Calculations on perovskite KZnF3 (Pm-3m) (+2% uniaxial strain along [001], other dimensions held) with GW (G0W0@PBE) yield a calculated lowest direct band-gap energy E_dir of 8.705 eV.